HSEsol run on CdKFCl2 in P21/m finished: computed band gap Eg = 5.2 eV
DFT-LDA run on strontium lead sulfide SrPb4S5 in Immm (remark: doubtful: it includes the strain energy of another functional's geometry) finished: enthalpy of formation = -1.1 eV atom⁻¹
r2SCAN meta-GGA run on Zn2SnTiHf2N2 in Amm2 (remark: doubtful: the cell and its end members may not have kept one structure) finished: HfTiZnN–HfSnZnN mixing energy (Cmcm endmembers as reference) = 265.4 meV/atom
r2SCAN meta-GGA run on α-Pt3Nb finished: D(E) averaged from about 0.4 eV below to about 0.4 eV above EF = 0.558 states/eV per atom
HISS run on Ba3InO in Pm-3m finished: B0 = 36 GPa
DFT (PBEsol) run on 2H delafossite GaCuO2, neutral gallium antisite on the copper site, vs. pure elements, 32 atoms/cell finished: ΔEf = 0.2 eV
HSE06 hybrid DFT run on Zr-Rh-Ga compound Zr4RhGa in I422, (100) facet, slab thickness = 16.6 Å finished: workfunction = 3.3 eV
DFT (PBEsol) run on ordered Zr1.5Ti1.5TaSi4 in Pm, neutral titanium vacancy (site 3 of 3), 32-atom simulation cell finished: D(E) averaged from about 0.4 eV below to about 0.4 eV above EF = 0.434 states/eV per atom
DFT-LDA run on SbSeCl in P63mc, 2D sheet, 3-layer slab (remark: doubtful) finished: electron affinity = 6.4 eV
MACE-MPA-0 (machine-learned potential) run on ordered Si0.5Ge1.5C3 in Cm finished: GH = 97.38 GPa, VRH-averaged elastic modulus E = 244.4 GPa, highest Gamma-point phonon wavenumber of the calculated cell = 825.3 1/cm, Si2C3–Ge2C3 mixing energy (Cm endmembers as reference) = -9.125 meV/atom, Poisson's ratio (Voigt–Reuss–Hill average) = 0.255, polycrystalline longitudinal elastic wave velocity vl = 7.775 km s⁻¹
r2SCAN+SOC run on Sc-Ti-In compound ScTi3In3 in P63/m finished: D(E) averaged from about 0.4 eV below to about 0.4 eV above EF = 0.932 states/eV per atom
PET-OMat-S (machine-learned potential) run on tin mercury sulfide SnHg3S4 in I-42m, (100) facet, slab thickness = 15.0 Å finished: γ_surf = 0.2 J/m²
MACE-MPA-0 (machine-learned potential) run on Rb6AsBi in P-6m2 finished: elastic tensor component C44 = 3.50 GPa, highest Gamma-point phonon wavenumber of the calculated cell = 90.71 1/cm, Poisson's ratio (Voigt–Reuss–Hill average) = 0.353, polycrystalline longitudinal elastic wave velocity vl = 2.048 km s⁻¹, vt (polycrystal) = 0.977 km s⁻¹, θD from elastic constants = 89.73 K
optB88-vdW run on MoNb3S7Se in R3m, neutral niobium vacancy (site 3 of 3), vs. pure elements, 36 atoms/cell (remark: doubtful: it includes the strain energy of another functional's geometry) finished: ΔEf = 5.8 eV
MS1 run on tantalum palladium carbide Ta2PdC in R-3m finished: D(E) averaged from about 0.4 eV below to about 0.4 eV above EF = 0.537 states/eV per atom
r2SCAN meta-GGA run on Co-Au-Cu-Sn compound CoAu3Cu2Sn6 in C2/m, (100) facet, slab thickness = 6.5 Å finished: γ_surf = 0.9 J/m²